Formula; Symmetry; Case; Functional; Remark; Result
α-cristobalite SiO₂(101) with a single-silanol density of 4.9 nm⁻²; -; band of the symmetric N-C stretch of CH3 bonded to N (3 modes per cell) at the reacting site after the step Zn-O-H* + Hf(NMe2)4 → Zn-O-Hf(NMe2)3* + HNMe2 (earlier: ZnMe2 binds at O-H and loses Me as CH4, then H2O replaces the grafted group's Me with OH, releasing CH4), supercell cross-section 1.6 nm²; r2SCAN+rVV10; the product may have lower forms; "mean internuclear distance r of the bonds taking part in the stretch 1.457 Å; Cartesian interatomic force constant along the bond 19.9 eV/Å²; contribution of the assigned motion to the band 74 %"
Si(100)-2×1 with each dimer capped by one NH₂ and one H and all NH₂ aligned along one side of the row; -; etch step (*Si)2(*SiH)Si(NH2) + H2O(g) + H2O(g) → (*Si)2Si(NH2)(OH) + *SiH2 + H2O(g) (H2O breaking the Si-Si dimer bond, with a second H2O as the proton's relay), supercell cross-section 1.18 nm²; r2SCAN+rVV10; the saddle may be that of another motion; transition-state shift in the cell's outward dipole moment, referenced to the surface before the step 0.19 e Å
reactant complex of the gas-phase oxidative addition MoHCp(CO)2 + SiH2Cl2 → MoH2(SiHCl2)Cp(CO)2; -; singlet spin state; ωB97X-D3(BJ); -; "r(Si–H) of the scissile bond 1.47 Å; Mayer bond order of the reaction's scissile Si–H bond 0.94; Mo–Si distance (bond formed in the reaction) 3.21 Å; Mayer bond order of the Mo–Si bond formed in the reaction 0.16; Mo–H distance (bond formed in the reaction) 3.45 Å; Mayer bond order of the Mo–H bond formed in the reaction 0.00"
AlH₂(CH₃O)* → AlH₂* + CH₃O* step on Al-terminated D0₂₃ ZrAl₃(110); -; -; harmonic transition-state theory on rev-vdW-DF2; this method missed its lab check on barriers; "log10 of the forward rate constant in s⁻¹ at 200 °C 5.3; log10 of the forward rate constant in s⁻¹ at 300 °C 6.6; log10 of the forward rate constant in s⁻¹ at 400 °C 7.5; common logarithm of the rate constant of the back reaction in s⁻¹ per site, at 300 °C and unit coverages 8.5; log₁₀ of the surface reaction probability per collision from the gas phase at 300 °C 0.0"
ZnSe (F-43m) with Sb on 3.12% of the Se sites (6.9×10²⁰ cm⁻³); -; periodic array of neutral dopants, at the undoped r2SCAN lattice, site symmetry -43m, no spin-orbit coupling; LAK on r2SCAN geometries; "not checked against measurements; another form is close in energy, and other methods may prefer it; its carriers are neither clearly free nor bound; the valence band edge is ill-defined"; "calculated mean energy of the minority-spin Sb p level in the gap relative to the VBM 0.39 eV; calculated E_min − E_VBM of the minority-spin Sb p in-gap band 0.21 eV; calculated upper edge of the minority-spin Sb p in-gap level relative to the VBM 0.52 eV; filling of the minority-spin Sb p level in the gap 68 %; Sb site projection of the spin-minority Sb p-derived gap state 39 %"
cleavage of CH₃ from Si(CH₃)₃(OC(CH₃)(CHC(CH₃)(O))) to form Si(CH₃)₂(OC(CH₃)(CHC(CH₃)(O))) on Pt(111) (reactant and both products adsorbed); -; -; RPBE//rev-vdW-DF2; -; ETS relative to the gas-phase reactant 1.99 eV
heavily zinc-doped 3C-SiC (F-43m, doping concentration 3.0×10²¹ cm⁻³, 6.25% C-site substitution); -; neutral dopants arranged periodically, fixed undoped r2SCAN cell, without spin-orbit interaction; r²SCAN; not checked against measurements; "M_tot per dopant 2 Bohr magnetons; local magnetization on Zn 0.38 Bohr magnetons; moment carried by the atoms neighbouring zinc 0.40 Bohr magnetons"
reaction Ru(Me-amd)2(CO)2* → Ru(Me-amd)2(CO)* + CO* on Al-terminated RuAl(100) precovered with 1.9 Me-amd per nm²; -; 1.61 nm² cell, Me-amd: N,N'-dimethylacetamidinate; RPBE//rev-vdW-DF2; "DFT didn't follow the whole path; the reactant is unbound in this method, so this means little"; Ea from the adsorbed reactant 1.17 eV
AlAs (space group F-43m) doped with 6.8×10²⁰ cm⁻³ Cd occupying 3.12% of the Al sublattice; -; neutral dopants arranged periodically, fixed undoped r2SCAN cell, without spin-orbit interaction; LAK on r2SCAN geometries; not checked against measurements; "rigid-band EV − EF of the undoped host at the same hole density 0.146 eV; DOS at the Fermi level in the rigid-band approximation (undoped host, same hole density) 6.9e+21 per eV per cm³"
zincblende Si₀.₅Ge₀.₅; -; selenium at the silicon position (Se_Si), atomically ordered alloy, net charge +1, electron spin 1/2, point symmetry close to -43m; DD-PBE0 on HSE06 geometries; -; "total germanium spin population 0.69 electrons; total selenium spin population 0.04 electrons; total silicon spin population 0.27 electrons"
rutile germanium dioxide; P4₂/mnm; gallium at the germanium position (Ga_Ge), spin state with total moment 1 μB for defect charge 0 and 0 μB for defect charge -1; HSE06; "from an extrapolated curve; such barriers missed their lab check, and real ones can be far lower"; "non-radiative electron-capture barrier by Marcus theory, starting from charge state 0 1.33 eV; classical barrier for hole capture at charge state -1 (configuration-coordinate diagram) 0.14 eV; Marcus barrier for hole capture in charge state -1 0.17 eV"
AlN(0001) surface precovered with 3/4 ML NH₂ and 1/4 ML NH₃ atop Al, with 4.0 HF per nm² then adsorbed; -; reaction HF(g) → HF(surface, split or whole), 1.00 nm^2 surface supercell; RPBE//r2SCAN+rVV10; "not checked against measurements; the polar slab has an unscreened field"; average ΔE of reaction over the coverage range from 2.0 per nm² to the present coverage -1.44 eV
o-hafnium oxide; Pca2₁; vacancy–yttrium complex (V_O–Y_Hf), charge +2, spin 1/2, on the O site with 3 Hf at a mean 2.10 Å, about C1 symmetry, nucleus: Hf with 7 O at 2.08 to 2.23 Å, 2.11 Å from the atom with the most spin; HSE06; the electron may be partly the host's own; "N↑ − N↓ in the atom's Voronoi cell -0.007 electrons; l = 1 component of the spin population in the atom's PAW sphere -0.001 electrons; d-orbital spin population in the atom's PAW sphere -0.007 electrons"
wurtzite GaN; P63mc; O on N's site next to S on N's site, net spin 1 μB at charge +1 and 0 μB at charge 0; HSE06; "one charge is never the lowest (negative U); the pair isn't bound at some charges; one vibration describes it poorly; from an extrapolated curve; such barriers missed their lab check, and real ones can be far lower"; "non-radiative electron-capture barrier by Marcus theory, starting from charge state +1 0.16 eV; Marcus barrier for hole capture in charge state 0 0.72 eV"
ordered Hf₀.₅Zr₀.₅O₂; Pc; yttrium at the zirconium position (Y_Zr), polar orthorhombic phase, Hf and Zr in alternate (001) planes, charge +1, spin 1, about C1 symmetry, nucleus: Zr with 7 O at 2.08 to 2.19 Å, 2.13 Å from the atom with the most spin; HSE06; a lower, rearranged state exists; "⁹¹Zr nuclear quadrupole coupling constant (NQCC) 12.1 MHz; quadrupole asymmetry parameter 0.62; N↑ − N↓ in the atom's Voronoi cell -0.021 electrons; local s-channel spin population (PAW-sphere projection) -0.004 electrons; l = 1 component of the spin population in the atom's PAW sphere -0.001 electrons; d-orbital spin population in the atom's PAW sphere -0.016 electrons"
single Ir adatom at a close-packed step on vicinal Ag(100); -; -; r2SCAN+rVV10; "this method missed its lab check on metal adatoms; the adatom is metastable, as it's lower once it enters or rearranges the surface"; ΔE_ads at the bottom of the step, from the free atom (negative for exothermic adsorption) -4.437 eV
bare (11-20) face of 4H-SiC; -; "C atom (in CH3; bonded to 3 H, and to C of the surface) of reacted InMe3 (split into CH3In (on C and Si), CH3 (on Si) and CH3 (on C)), surface concentration Γ = 0.93 nm⁻²"; PBEsol ΔSCF on r2SCAN+rVV10 geometries; "its lab check passed, but had no case like this; other products may be lower"; "EB(C 1s) (adsorbate-free surface E_vac = 0, calibrated to one experimental line) 289.93 eV; carbon 1s core-electron binding energy shift (ΔCEBE) from the same level in the substrate 1.83 eV"
layered hexagonal AlN co-doped with 16.7 cat% Ca and 16.7 cat% Zr, held flat; -; εxx = εyy = +1% referred to the wurtzite phase's (0001) plane, one SQS realization, Al₃₂Ca₈Zr₈N₄₈; r2SCAN+rVV10; -; "average Bader charge of Al 2.50 e; average Bader charge of Ca 1.38 e; average Bader charge of Zr 2.28 e; average Bader charge of N -2.28 e"
interstitial Y atom in a-SiC:H with 42% H; -; Fermi level in the centre of the gap; r²SCAN; "not checked against measurements; the glass is a bond-switching model"; lowest-energy charge state 1 e
T-phase (P4mm) PbZr₀.₅Ti₀.₅O₃ (001) layer between two grounded Ni (001) contacts; -; 16 cation planes thick, ending in (Zr,Ti)O2 below and PbO above, ordered alloy, fcc Ni strained to fit the film, single domain, polarized toward the top interface; PBEsol on r2SCAN+rVV10 geometries; the same calculation in HSE06 missed its lab check; "conduction-band offset from the electrode Fermi level (P away from the interface) 1.28 eV; Φn (P pointing toward the interface) 0.87 eV; hole injection barrier at the electrode from which the polarization points away 1.12 eV; hole barrier Φh at the interface with positive bound polarization charge 1.52 eV"
HBr-treated TiO₂ anatase (001) (bare before treatment, 10.9 HBr/nm² adsorbed); -; removal of one surface atom as H2O(g), 1.28 nm^2 surface supercell; rev-vdW-DF2//r2SCAN+rVV10; "not checked against measurements; a lower structure may exist; a rebuilt layer, which a real surface needn't reach; an upper bound; the starting surface has a lower form"; removal energy at the easiest site found, with any ligands taken from the surface 0.67 eV
lanthanum and yttrium co-doped monoclinic HfO₂ (P21/c) on 3.12% and 3.12% of cation sites respectively, with 1.56% of O sites vacant for charge compensation; -; σ = 0, single SQS configuration, Hf₃₀LaYO₆₃; PBEsol; -; "average low-frequency dielectric constant at constant strain 18.7; lowest principal static κ at fixed strain 15.7; ε2^S (static, ε1^S ≤ ε2^S ≤ ε3^S, principal values) 19.5; largest principal static relative permittivity ε^S 20.8"
alpha-alumina; -; copper–gallium complex (Cuᵢ–Ga_Al), charge +2, spin 1/2, about C1 symmetry, nucleus: O with 1 Cu at 1.91 Å and 4 Al at 1.91 to 2.09 Å, 1.91 Å from the atom with the most spin; PBEsol on HSE06 geometries; -; "isotropic ¹⁷O HFCC -32.5 MHz; anisotropic part b of the ¹⁷O hyperfine interaction (A∥ = a_iso + 2b) -19.8 MHz; ¹⁷O nuclear quadrupole coupling e²Qq/h 2.70 MHz; N↑ − N↓ in the atom's Voronoi cell 0.113 electrons"
clean p(2×2)-reconstructed Ge(100) surface with asymmetric dimers; -; band of the symmetric Si-C stretch of CH3 bonded to Si (one mode per cell) at the reacting site after the step SiMe3(NMe2) → SiMe3* + NMe2*, supercell cross-section 1.3 nm²; r2SCAN+rVV10; "not checked against measurements; the product may have lower forms"; surface-normal component of the infrared intensity per cell 4.9 km/mol